| Formula | Symmetry | Case | Functional | Remark | Result |
|---|---|---|---|---|---|
| ordered CdSe<sub>0.5</sub>Te<sub>0.5</sub> | Cm | neutral Te vacancy (V<sub>Te</sub>) (site 2 of 2), 32-atom cell, chemical potentials of the pure elements | r²SCAN+SOC | doubtful: it includes the strain energy of another functional's geometry | formation energy E<sub>f</sub> 2.59 eV |
| MgCrAlO<sub>4</sub> spinel | Imma | - | DFT (PBEsol) | - | volume per atom 9.8 Å^3/atom |
| InGaNSb | Pmn21 | (100) surface, 9.6 Å film | DFT (LDA) | - | ionization potential 4.90 eV |
| ScHfPt<sub>6</sub> | P4/mmm | neutral H interstitial (H<sub>i</sub>), calculated in a cell of 32 atoms | hybrid DFT (HSE06) | - | density of states within about 0.4 eV of the Fermi energy 0.295 states/eV per atom |
| TiWB<sub>2</sub> | Pmc2<sub>1</sub> | (0 1 0) slab, 13.4 Å thick film | BLYP | - | work function 4.20 eV |
| Co2AlSi2 | P-3m1 | Pd substituting for Co, 1 in 12 | MACE-MPA-0 (machine-learned potential) | - | energy of substitution 0.46 eV |
| Mo<sub>4</sub>S<sub>3</sub>Se<sub>3</sub>Te<sub>2</sub> | Cm | neutral Mo vacancy (V<sub>Mo</sub>) (site 1 of 4), calculated in a cell of 24 atoms | M06-SX | - | theoretical widest band gap in the vicinity of the Fermi level 0.323 eV; theoretical HOMO-LUMO gap 0.323 eV |
| Y<sub>3</sub>NbRu<sub>4</sub> | P4/mmm | (1 1 0) slab, 9.3 Å thick film | PET-OMat-S (machine-learned potential) | - | surface energy γ 1.50 J m⁻² |
| HfTa<sub>2</sub>NbC<sub>4</sub> | R3m | - | DFT (PBEsol) | - | softest optical mode frequency at q = 0 (negative if unstable) 103.2 1/cm |
| Ba<sub>2</sub>CuO<sub>3</sub> | Immm | Be substituting for Cu (Be<sub>Cu</sub>), on 1 of 5 sublattice sites | DFT (PBEsol) | doubtful: a missing or small moment may come from starting with too little spin, or none | density of states within about 0.4 eV of the Fermi energy 0.085 states/eV per atom |
| MgAg<sub>3</sub>ZnGa | P2<sub>1</sub>/m | (1 0 0) slab, 7.4 Å thick film | DFT (r2SCAN) | doubtful | density of states within about 0.2 eV of the Fermi energy 0.380 states/eV per atom |
| CsAcS<sub>2</sub> | R3m | (11-20) slab, 8.8 Å thick film | HISS+SOC | - | theoretical band-gap energy 3.54 eV |